formula & case & functional & aluminum-nitrogen distance in the activated complex (bond being broken) [Å] & absolute value of the transition-state imaginary frequency, frozen slab [cm-1] & net adsorbate charge at the transition state from Bader analysis [e] & E_ZPE(TS) − E_ZPE(IS) [eV] \\
\hline
the reaction Al(Me-amd)(CH3)2* → Al(CH3)2* + Me-amd* on Al/Cu-terminated θ-CuAl2(101) & Me-amd: N,N'-dimethylacetamidinate & rev-vdW-DF2 & 2.72 & 76 & -0.39 & -0.03 \\